Task: estimate the HSE06 result for a Ta substitutional on Si (TaSi) in zinc-blende GeSi (off-center tantalum in the +1 charge state, interstitial-like with an adjacent vacancy, ordered host model) (remark: from a small supercell, whose images affect the defect strongly).
Answer: Ta–Ge distance for the 3rd nearest Ge atom among the neighbors of Ta and of its initial site 2.63 Å, Ta–Ge bond-stretching force constant (3rd closest Ge atom among the neighbours of Ta and of its original site) 6.2 eV/Å², Ta–Ge distance (4th to 5th nearest Ge among the neighbors of Ta and of its initial site) 2.98 Å, k_stretch(Ta–Ge) for the 4th–5th closest Ge to Ta among those adjacent to it or to its initial site 1.9 eV/Å², Ta–Ge distance (6th nearest Ge among the neighbors of Ta and of its original site) 2.99 Å and stretching constant k(Ta–Ge) for the 6th nearest Ge among atoms neighboring Ta or its starting site 1.7 eV/Å²